Simulation summary

| Formula | Symmetry | System | Theory | Θ$_D$ (elastic) [K] |
|---|---|---|---|---|
| dipotassium oxide | Pnma, no. 62 | - | DFT (r2SCAN) | 283.9 |
| In$_4$GaP$_2$As$_3$ | Cm, no. 8 | - | PET-OMAD-S (machine-learned potential) | 261.0 |
| CuHf | Pm$\bar{3}$m, no. 221 | - | DFT-PBEsol | 205.2 |
| HfMo$_5$ | Cmmm, no. 65 | - | DFT-PBEsol | 406.0 |
| CaYCo$_2$Al | Imm2, no. 44 | - | DFT (r2SCAN) | 338.2 |
| ReNi$_5$Al | P4/mmm, no. 123 | cell parameters taken from MnNi$_5$Al | DFT (r2SCAN) | 360.6 |
| InAlTe$_2$ | R$\bar{3}$m, no. 166 | - | DFT-PBEsol | 191.9 |
| ZnSnGePAs | P1, no. 1 | - | DFT-PBEsol | 301.4 |
| MgZn$_3$Se$_3$Te | P3m1, no. 156 | - | DFT-PBEsol | 242.0 |
| SnSi5N8 | I-4 | - | GFN1-xTB (tight binding) | 640.3 |
| B2Al4As5P | P3m1 | - | DFT-PBEsol | 436.6 |
| Mo2Co3Al | P4/mmm | - | PET-OMat-S (machine-learned potential) | 519.6 |
| ScAlO3 | P21/m | - | DFT (r2SCAN) | 701.1 |
| Ba3Zn2Pb2Ge2 | Cm | - | DFT-PBEsol | 210.0 |
| Al$_2$PAs | Pmn2$_1$, no. 31 | - | MACE-MPA-0 (machine-learned potential) | 416.2 |
| CrAg$_5$ | C2/m, no. 12 | - | SevenNet-0 (machine-learned potential) | 187.0 |